Calculated properties

In3Al2PN3As (Pm) / r²SCAN (remark: doubtful: the cell and its end members may not have kept one structure) / E_mix (ref. In₃Al₂N₄As and In₃Al₂P₄As, both R3m): 89.67 meV/atom